Calculated properties

monoclinic Ag2F8MnPb in P2/m, #10 / r²SCAN+U / distance to the next valence band of its spin: 0.00 eV
Ni3PtO2(BO3)2 in C2/m / r²SCAN+U / distance to the next valence band of its spin: 0.00 eV
tetragonal ordered K2.75Li0.25MnO4 in I-42m, #121 / r²SCAN+U / distance to the next valence band of its spin: 0.01 eV
tetragonal CuF6Np in I4/m, #87 / r²SCAN / distance to the next valence band of its spin: 0.00 eV / distance to the valence top of the other spin: 0.48 eV
monoclinic ordered Cs0.5Rb0.5RuS2 in Cm, #8 / r²SCAN+rVV10 / distance to the next valence band of its spin: 0.00 eV
tetragonal CaCuO2 in P4/mmm, #123 / r²SCAN / distance to the next valence band of its spin: 0.94 eV
monoclinic B2CoO6Sr2 in C2/m, #12 / r²SCAN+U / distance to the next valence band of its spin: 0.06 eV
Cs3Ce3ThTe8 in R-3m / r²SCAN+rVV10 / distance to the next valence band of its spin: 0.00 eV / distance to the valence top of the other spin: 0.85 eV
BaPtIrO6 in P312 / r²SCAN / distance to the next valence band of its spin: 0.07 eV
triclinic AlFeO8W2 in P-1, #2 / r²SCAN+U / distance to the next valence band of its spin: 0.00 eV
monoclinic Br6NaOs in C2/c, #15 / r²SCAN+rVV10 / distance to the next valence band of its spin: 0.00 eV
monoclinic BaF9Fe2Na in P2_1/c, #14 / r²SCAN+U / distance to the next valence band of its spin: 0.01 eV
triclinic Cl8Li3Pu2 in P-1, #2 / r²SCAN / distance to the next valence band of its spin: 0.26 eV
monoclinic Co3O14P4Sr in P2_1/c, #14 / r²SCAN+U / distance to the next valence band of its spin: 0.09 eV
monoclinic Cl5CoHgTl in C2/c, #15 / r²SCAN+U+rVV10 / distance to the next valence band of its spin: 0.01 eV
orthorhombic Cl2Fe2O in Fddd, #70 / r²SCAN+U / distance to the next valence band of its spin: 0.05 eV